Within r2SCAN, barium magnesium hydride (BaMgH$_{4}$) in Cmcm, orthorhombic is found to have an E$_{f}$ of -0.50 eV/atom.